Calculated properties

At the transition-state theory on rev-vdW-DF2//r2SCAN+rVV10 level, Mo(CO)6 adsorbed on a full inhibitor layer of 1,2,4-triazole (bound by triazole → C2H2N3* + ½ H2; 5.6 per nm²) on bare TiN(100) (1.78 nm² cell) (remark: not checked against measurements; with estimated vibrations) shows a Arrhenius activation energy of molecular desorption (250 °C) of 0.43 eV, a log10 of the rate constant of molecular desorption in s⁻¹ (150 °C) of 11.3, a log10 of the rate constant of molecular desorption in s⁻¹ (250 °C) of 12.3 and a log10 of the rate constant of molecular desorption in s⁻¹ (350 °C) of 12.9. According to transition-state theory on r2SCAN+rVV10, dicarbonyl(methylcyclopentadienyl)(nitrosyl)molybdenum adsorbed on a-MoO3 with 4.1 OH/nm² (Mo native oxide model) (surface cell area 1.46 nm²) (remark: not checked against measurements; one patch of a glass that a learned potential made) has a Arrhenius activation energy of molecular desorption (250 °C) of 1.01 eV, a log10 of the prefactor of molecular desorption in s⁻¹ (250 °C) of 18.4, a log10 of the rate constant of molecular desorption in s⁻¹ (150 °C) of 6.3, a log10 of the rate constant of molecular desorption in s⁻¹ (250 °C) of 8.6, a log10 of the rate constant of molecular desorption in s⁻¹ (350 °C) of 10.2 and a log10 of the rate constant of molecular desorption in s⁻¹ (450 °C) of 11.3. At the transition-state theory on ωB97M-V//r2SCAN+rVV10 level, MoO2Cl2 adsorbed on hydroxylated rutile SnO2(110), with 4.7 terminal OH and 4.7 bridging OH per nm² (1.29 nm² cell) (remark: not checked against measurements; sensitive to the slab's thickness) shows a Arrhenius activation energy of molecular desorption (250 °C) of 0.99 eV, a log10 of the rate constant of molecular desorption in s⁻¹ (150 °C) of 5.9, a log10 of the rate constant of molecular desorption in s⁻¹ (250 °C) of 8.2, a log10 of the rate constant of molecular desorption in s⁻¹ (350 °C) of 9.7 and a log10 of the rate constant of molecular desorption in s⁻¹ (450 °C) of 10.7. According to transition-state theory on optB88-vdW//r2SCAN+rVV10, (cyclopentadienyl)trimethoxohafnium adsorbed on a full inhibitor layer of aniline (bound by aniline + OH* → C6H6N* + H2O; 4.2 per nm²), less one molecule per cell, on OH-terminated amorphous HfO2 (6.7 OH nm⁻²) (surface cell area 1.19 nm²) (remark: not checked against measurements; it binds more strongly between the inhibitors; one patch of a glass that a learned potential made; rates may be too high at low temperature; with estimated vibrations) has a Arrhenius activation energy of molecular desorption (250 °C) of 1.10 eV, a log10 of the rate constant of molecular desorption in s⁻¹ (150 °C) of 5.2, a log10 of the rate constant of molecular desorption in s⁻¹ (250 °C) of 7.7 and a log10 of the rate constant of molecular desorption in s⁻¹ (350 °C) of 9.4. At the transition-state theory on rev-vdW-DF2//r2SCAN+rVV10 level, HfCl4 adsorbed on dimerized Si(100)-(2×1) slab bearing one NH2 per dimer along one side of the row and one H per dimer along the other (surface cell area 1.18 nm²) (remark: not checked against measurements) shows a Arrhenius activation energy of molecular desorption (250 °C) of 1.46 eV, a log10 of the rate constant of molecular desorption in s⁻¹ (150 °C) of 1.0, a log10 of the rate constant of molecular desorption in s⁻¹ (250 °C) of 4.3, a log10 of the rate constant of molecular desorption in s⁻¹ (350 °C) of 6.6 and a log10 of the rate constant of molecular desorption in s⁻¹ (450 °C) of 8.2. According to transition-state theory on HSE06-D3(BJ)//r2SCAN+rVV10, MoCl5 adsorbed on GaN(0001) with a mixed 3:1 OH:H2O termination, one group on every top Ga atom (surface cell area 1.05 nm²) (remark: not checked against measurements; a lower, reacted state exists; includes a surface proton's move; the polar slab has an unscreened field; the slab has a lower form) has a Arrhenius activation energy of molecular desorption (250 °C) of 2.17 eV, a log10 of the rate constant of molecular desorption in s⁻¹ (150 °C) of -6.0, a log10 of the rate constant of molecular desorption in s⁻¹ (250 °C) of -1.1, a log10 of the rate constant of molecular desorption in s⁻¹ (350 °C) of 2.3 and a log10 of the rate constant of molecular desorption in s⁻¹ (450 °C) of 4.7. According to transition-state theory on rev-vdW-DF2//r2SCAN+rVV10, HfCl4 adsorbed on a full inhibitor layer of aniline (bound by aniline → C6H6N* + ½ H2; 3.0 per nm²), less one molecule per cell, on bare rhodium(111) (surface cell area 0.99 nm²) (remark: not checked against measurements; its electronic state is in doubt; r2SCAN+rVV10's magnetism here may be an artefact; the inhibitors move aside, over an unknown barrier; with estimated vibrations) has a Arrhenius activation energy of molecular desorption (250 °C) of 1.49 eV, a log10 of the rate constant of molecular desorption in s⁻¹ (150 °C) of -0.3, a log10 of the rate constant of molecular desorption in s⁻¹ (250 °C) of 3.1 and a log10 of the rate constant of molecular desorption in s⁻¹ (350 °C) of 5.4. According to transition-state theory on r2SCAN+rVV10, bis(2,4-dimethylpentadienyl)ruthenium adsorbed on OH-terminated amorphous Al2O3 (7.2 OH nm⁻²) (surface cell area 2.22 nm²) (remark: not checked against measurements; one patch of a glass that a learned potential made; the slab has a lower form) has a Arrhenius activation energy of molecular desorption (250 °C) of 1.04 eV, a log10 of the prefactor of molecular desorption in s⁻¹ (250 °C) of 17.8, a log10 of the rate constant of molecular desorption in s⁻¹ (150 °C) of 5.4, a log10 of the rate constant of molecular desorption in s⁻¹ (250 °C) of 7.8, a log10 of the rate constant of molecular desorption in s⁻¹ (350 °C) of 9.4 and a log10 of the rate constant of molecular desorption in s⁻¹ (450 °C) of 10.5. At the transition-state theory on r2SCAN+rVV10 level, HfCl4 adsorbed on a full inhibitor layer of (3-aminopropyl)triethoxysilane (bound by APTES → SiC7H18NO2* + C2H5O*; 1.3 per nm²) on bare tungsten(110) (surface cell area 1.48 nm²) (remark: not checked against measurements; the adsorbed precursor has a lower state, perhaps behind a barrier; the reference layer relaxed to a lower form; with estimated vibrations) shows a Arrhenius activation energy of molecular desorption (250 °C) of 0.38 eV, a log10 of the prefactor of molecular desorption in s⁻¹ (250 °C) of 16.5, a log10 of the rate constant of molecular desorption in s⁻¹ (150 °C) of 11.9 and a log10 of the rate constant of molecular desorption in s⁻¹ (250 °C) of 12.8. At the transition-state theory on ωB97M-V//r2SCAN+rVV10 level, tricarbonyl(trimethylenemethane)ruthenium adsorbed on α-cristobalite SiO2(101) with 4.9 single silanols per nm² (1.63 nm² cell) (remark: not checked against measurements) shows a Arrhenius activation energy of molecular desorption (250 °C) of 0.48 eV, a log10 of the rate constant of molecular desorption in s⁻¹ (150 °C) of 11.0, a log10 of the rate constant of molecular desorption in s⁻¹ (250 °C) of 12.1 and a log10 of the rate constant of molecular desorption in s⁻¹ (350 °C) of 12.8. According to transition-state theory on rev-vdW-DF2//r2SCAN+rVV10, MoO2Cl2 adsorbed on a full inhibitor layer of aniline (bound by aniline → C6H6N* + ½ H2; 3.9 per nm²) on distorted bare cubic TaN(100) surface (surface cell area 1.54 nm²) (remark: not checked against measurements; its electronic state is in doubt; the adsorbed precursor is ionized, so this holds only at about one per cell; the ideal slab's distortion is peculiar to this cell; with estimated vibrations) has a Arrhenius activation energy of molecular desorption (400 °C) of 0.98 eV, a log10 of the rate constant of molecular desorption in s⁻¹ (250 °C) of 6.9, a log10 of the rate constant of molecular desorption in s⁻¹ (400 °C) of 9.1 and a log10 of the rate constant of molecular desorption in s⁻¹ (550 °C) of 10.4. According to transition-state theory on r2SCAN+rVV10, RuO4 adsorbed on a full inhibitor layer of 1-octanethiol (bound by OctSH → C8H17S* + ½ H2; 5.7 per nm²) on bare ruthenium(0001) (surface cell area 1.57 nm²) (remark: not checked against measurements; it binds more strongly between the inhibitors; the adsorbed precursor is ionized, so this holds only at about one per cell; with estimated vibrations) has a Arrhenius activation energy of molecular desorption (250 °C) of 0.67 eV, a log10 of the prefactor of molecular desorption in s⁻¹ (250 °C) of 15.4, a log10 of the rate constant of molecular desorption in s⁻¹ (150 °C) of 7.4, a log10 of the rate constant of molecular desorption in s⁻¹ (250 °C) of 9.0 and a log10 of the rate constant of molecular desorption in s⁻¹ (350 °C) of 10.0. According to transition-state theory on ωB97M-V//r2SCAN+rVV10, (2,4-dimethylpentadienyl)(ethylcyclopentadienyl)ruthenium adsorbed on hydroxylated monoclinic ZrO2(-111), with 4.5 bridging OH per nm² (1.33 nm² cell) (remark: not checked against measurements) has a Arrhenius activation energy of molecular desorption (250 °C) of 1.04 eV, a log10 of the rate constant of molecular desorption in s⁻¹ (150 °C) of 5.8, a log10 of the rate constant of molecular desorption in s⁻¹ (250 °C) of 8.2, a log10 of the rate constant of molecular desorption in s⁻¹ (350 °C) of 9.7 and a log10 of the rate constant of molecular desorption in s⁻¹ (450 °C) of 10.9. At the transition-state theory on HSE06-D3(BJ)//r2SCAN+rVV10 level, tricarbonyl(trimethylenemethane)ruthenium adsorbed on a full inhibitor layer of aniline (bound by aniline + OH* → C6H6N* + H2O; 3.3 per nm²), less one molecule per cell, on OH-terminated hexagonal La2O3(0001) at a coverage of 10.0 OH nm⁻² (surface cell area 1.20 nm²) (remark: not checked against measurements; the slab has a lower form; the surface has many forms, and lower ones may exist; with estimated vibrations) shows a Arrhenius activation energy of molecular desorption (250 °C) of 0.76 eV, a log10 of the rate constant of molecular desorption in s⁻¹ (150 °C) of 8.4, a log10 of the rate constant of molecular desorption in s⁻¹ (250 °C) of 10.2 and a log10 of the rate constant of molecular desorption in s⁻¹ (350 °C) of 11.4. At the transition-state theory on r2SCAN+rVV10 level, pentakis(dimethylamido)tantalum adsorbed on disordered RuO2 layer on Ru(0001), with 3.8 OH per nm² (a model of ruthenium's native oxide) (1.57 nm² cell) (remark: not checked against measurements; one patch of a glass that a learned potential made) shows a Arrhenius activation energy of molecular desorption (250 °C) of 2.37 eV, a log10 of the prefactor of molecular desorption in s⁻¹ (250 °C) of 21.3, a log10 of the rate constant of molecular desorption in s⁻¹ (150 °C) of -6.9, a log10 of the rate constant of molecular desorption in s⁻¹ (250 °C) of -1.5, a log10 of the rate constant of molecular desorption in s⁻¹ (350 °C) of 2.2 and a log10 of the rate constant of molecular desorption in s⁻¹ (450 °C) of 4.8. At the transition-state theory on optB88-vdW//r2SCAN+rVV10 level, tris(tert-butoxy)(hydroxy)silane adsorbed on bare copper(111) (surface cell area 1.48 nm²) (remark: not checked against measurements) shows a Arrhenius activation energy of molecular desorption (250 °C) of 1.17 eV, a log10 of the rate constant of molecular desorption in s⁻¹ (150 °C) of 4.4, a log10 of the rate constant of molecular desorption in s⁻¹ (250 °C) of 7.1, a log10 of the rate constant of molecular desorption in s⁻¹ (350 °C) of 8.9 and a log10 of the rate constant of molecular desorption in s⁻¹ (450 °C) of 10.1.